DFT results

Within r2SCAN+rVV10, Pb(001) in contact with Mo<sub>2</sub>B(101) is found to have a W<sub>sep</sub> of 2.25 J m-2, a work of adhesion (limited to the metal's work of cohesion) of 0.93 J m-2, a contact angle of 0 degrees and an interfacial spacing d of 1.87 Å.

Ge(100) [Fd-3m]/As<sub>2</sub>Te<sub>3</sub>(100) [C2/m] was studied in r2SCAN+rVV10 with HSE06 band edges, where its ΔE<sub>v</sub> (film relative to the substrate) equals 0.49 eV and its ΔE<sub>c</sub> (film relative to the substrate) equals 0.49 eV.

IrF<sub>3</sub>(10-11) [R-3c] covered by Pb(100) [Fm-3m] was studied in r2SCAN+rVV10 (remark: this method failed a lab check: work of separation), where its W<sub>sep</sub> equals 2.07 J m-2.

XeIF<sub>7</sub>(001) [I4/m] covered by Zr<sub>3</sub>GeO<sub>8</sub>(001) [I-42m] was studied in r2SCAN+rVV10, where its W<sub>sep</sub> equals 0.17 J m-2, its shortest interfacial contact distance equals 2.50 Å and its interfacial dipole energy equals 0.67 eV.